DFT-HSE06 gives a nearest-neighbor Ti_Al–O_N pair in AlN (in its lowest form at each charge) (remark: not checked against measurements) a relaxation volume ΔV_rel of the 0 charge state of 5.4 Å3, a slope of the defect formation energy versus biaxial strain in the (001) plane (tensile positive) for charge state 0 of -186 meV/%, a rate of change of the formation energy with uniaxial-stress tensile strain along [100], q = 0, lowest value over orientations of -75 meV/% and a highest slope of formation energy vs. tensile strain among defect orientations, uniaxial stress along [100], charge 0 of -48 meV/%.

DFT-r2SCAN predicts that Hf on Si's site at the perfect screw dislocation in Si (Fd-3m) (Burgers vector 1/2⟨110⟩, line along ⟨110⟩, core structure: glide set, reconstructed with a double period, one defect per 15.4 Å of line) (remark: this method missed its lab check) has a dislocation binding energy of the defect with charge 0, positive if attractive of 1.69 eV.

harmonic transition-state theory on RPBE//rev-vdW-DF2 gives Si3H8* → SiH3SiH2* + SiH3* on the Si-terminated HfSi(210) surface (b < c < a) (remark: an adsorbate has partly split) a decadic logarithm of the forward rate coefficient in s⁻¹ at 200 °C of 11.5, a decadic logarithm of the forward rate coefficient in s⁻¹ at 300 °C of 11.7, a decadic logarithm of the forward rate coefficient in s⁻¹ at 400 °C of 11.8 and a base-10 logarithm of the per-site reverse rate constant in s⁻¹ at 300 °C and unit coverages of 7.0.

HSE06 on r²SCAN+rVV10 geometries predicts that vacancy-compensated Y-doped Pca2₁ Hf0.5Zr0.5O2, Y on 12.5% of cation sites and vacancies on 3.12% of O sites (clamped to the polar phase's (111) plane at 0% biaxial strain, in its own lowest orientation, one quasi-random Hf14Zr14Y4O62 cell) (remark: not checked against measurements) has a total energy difference with respect to the Pca2_1 ferroelectric film of 0.0 meV per formula unit.